Simulation summary

Hf3Nb2Mo3N8 (Pm, #6), +1.5% [100] uniaxial strain by PET-OMat-S (machine-learned potential) → V/N 11.2 A^3/atom